Simulation summary

NH/TiN(111) (1 ML, adsorbed at the next-layer N sites), bis(cyclopentadienyl)ruthenium adsorbed, 0.93 nm² cell by transition-state theory on rev-vdW-DF2//r2SCAN+rVV10 (remark: not checked against measurements) => activation energy for molecular desorption from the Arrhenius equation at 250 °C 0.42 eV, log10 of the rate constant for non-dissociative desorption in s⁻¹ at 150 °C 11.5, log10 of the rate constant for non-dissociative desorption in s⁻¹ at 250 °C 12.5, log10 of the rate constant for non-dissociative desorption in s⁻¹ at 350 °C 13.1
amorphous Al2O3 with 7.2 OH/nm², reaction Si3H8 → SiH(SiH3)2* + H* (with one of the surface's OH pulled off it and onto the Si in the product's settled form, so that the unit has no bond to the surface), 1.11 nm² cell, gas at 10 Pa by transition-state theory on optB88-vdW//r2SCAN+rVV10 (remark: r2SCAN+rVV10 missed its lab check on sticking probabilities; a higher saddle may lie on the way; a product has no bond to the surface, and might desorb; includes a surface proton's move; one patch of a glass that a learned potential made; the product can fall back, so it assumes a further step that takes 1 s; the slab has a lower form; with estimated vibrations) => log10(r_net / s⁻¹) per site at 150 °C, competing reactions neglected -11.1, log10(r_net / s⁻¹) per site at 250 °C, competing reactions neglected -11.8, log10(r_net / s⁻¹) per site at 350 °C, competing reactions neglected -12.3, log10(r_net / s⁻¹) per site at 450 °C, competing reactions neglected -12.6
bare (110) face of tungsten, reaction HfCl4 → HfCl3* + Cl* at a full inhibitor layer of phenylphosphonic acid (bound by PhPO3H2 → PC6H6O3* + ½ H2; 2.0 per nm²), less one molecule per cell,, 1.48 nm² cell by rev-vdW-DF2//r2SCAN+rVV10 (remark: not checked against measurements; other bonds change too) => transition-state energy relative to the separated reactants -3.12 eV, shift of the transition-state energy by the inhibitor, inhibited less uninhibited surface, each at its best site -0.50 eV, reaction energy before product desorption, relative to the separated reactants -3.18 eV
bare (110) face of copper, reaction MoO2Cl2 → MoO2Cl* + Cl* at a full inhibitor layer of aniline (bound by aniline → C6H6N* + ½ H2; 3.7 per nm²), 1.08 nm² cell by optB88-vdW//r2SCAN+rVV10 (remark: not checked against measurements; an inhibitor lifts off the surface, over an unknown barrier; includes a rearrangement of the surface; the inhibitors move aside, over an unknown barrier; the top may be a constrained point on the way into the layer) => transition-state energy relative to the separated reactants 0.85 eV
amorphous HfO2 with 6.7 OH per nm², reaction [CHO2]* + Hf(NMe2)4 → NMe2* + [CHO2]Hf(NMe2)3* (Hf(NMe2)4 = tetrakis(dimethylamido)hafnium) at a full inhibitor layer of HCOOH (bound by HCOOH + OH* → CHO2* + H2O; 6.7 per nm²), less one molecule per cell,, 1.19 nm² cell by optB88-vdW//r2SCAN+rVV10 (remark: not checked against measurements; one patch of a glass that a learned potential made) => reaction energy before product desorption, relative to the separated reactants -1.90 eV
Si0.5Ge0.5(100) with OH on each dimer's Si and H on its Ge, on alternate sides of the row, reaction O-[C3H9Si]* + MoO2Cl2 → O-MoOCl2(O[C3H9Si])* at a full inhibitor layer of (dimethylamino)trimethylsilane (bound by SiMe3(NMe2) + H* → SiC3H9* + C2H7N; 3.3 per nm²), less one molecule per cell,, 1.22 nm² cell, gas at 10 Pa by transition-state theory on HSE06-D3(BJ)//r2SCAN+rVV10 (remark: not checked against measurements; one random arrangement of the alloy; the product can fall back, so it assumes a further step that takes 1 s; with estimated vibrations) => log10(r_net / s⁻¹) per site at 250 °C, competing reactions neglected -11.7, log10(r_net / s⁻¹) per site at 400 °C, competing reactions neglected -12.3, log10(r_net / s⁻¹) per site at 550 °C, competing reactions neglected -12.7
bare Ru(0001), tetrakis(dimethylamido)hafnium adsorbed on a full inhibitor layer of chlorotrimethylsilane (bound by SiMe3Cl → SiC3H8Cl* + ½ H2; 2.5 per nm²), less one molecule per cell,, 1.57 nm² cell by rev-vdW-DF2//r2SCAN+rVV10 (remark: not checked against measurements; the inhibitors move aside, over an unknown barrier) => energy of molecular adsorption, with negative values meaning bound -1.95 eV
methylated amorphous SiO2 (a model of SiOCH), with 2.8 Si-CH3 and 1.4 OH per nm², bis(hexafluoroacetylacetonato)copper adsorbed on a full inhibitor layer of (dimethylamino)trimethylsilane (bound by SiMe3(NMe2) + H* → SiC3H9* + C2H7N; 0.7 per nm²), 1.45 nm² cell by r2SCAN+rVV10 (remark: crowded by its periodic images; one patch of a glass that a learned potential made; the slab may have a lower form) => d_min(F_molecule–H_inhibitor) 2.33 Å, height of the precursor Cu atom above the topmost heavy atom of the undisturbed layer -0.6 Å, net Bader charge of the adsorbed molecule -0.05 e
β-Si3N4(0001) with 6.0 OH and 6.0 NH per nm², carrying the product of O-H* + MoCp2H2 → O-MoH(C5H5)2* + H2, reaction MoH(C5H5)2* + H2 → MoH2(C5H5)2* + H* (with that H on an atom that held the fragment, and then MoC10H12 leaves to the gas), 1.50 nm² cell by optB88-vdW//r2SCAN+rVV10 (remark: not checked against measurements; the slab has a lower form) => activation barrier from the adsorbed state 1.38 eV, transition-state energy relative to the separated reactants 1.27 eV, reaction energy before product desorption, relative to the separated reactants -0.21 eV, ΔEr for non-interacting reactants going to non-interacting products 0.80 eV, E_des of the gaseous product 1.02 eV
bare (110) face of molybdenum, MoF6 adsorbed on a full inhibitor layer of butylphosphonic acid (bound by BuPO3H2 → PC4H10O3* + ½ H2; 5.9 per nm²), less one molecule per cell,, 1.54 nm² cell by rev-vdW-DF2//r2SCAN+rVV10 (remark: not checked against measurements; the adsorbed precursor is ionized, so this holds only at about one per cell; the reference layer relaxed to a lower form) => energy of molecular adsorption, with negative values meaning bound -1.74 eV
bare (111) face of platinum, reaction C4H9S* → C4H8 + SH* at a full inhibitor layer of butanethiol (bound by BuSH → C4H9S* + ½ H2; 5.4 per nm²), 1.67 nm² cell by r2SCAN+rVV10 (remark: this method missed its lab check on layers' densities and losses; the reference surface relaxed to a lower form) => reaction energy to the separated products 1.25 eV
bare cubic TaN(100), distorted, reaction Hacac → acac* + H* (by O-H scission, with the H going to the surface's N; Hacac = acetylacetone (enol)), 1.54 nm² cell by r2SCAN+rVV10 (remark: not checked against measurements; a structure isn't fully relaxed; its electronic state is in doubt; the ideal slab's distortion is peculiar to this cell) => reaction energy before product desorption, relative to the separated reactants -3.53 eV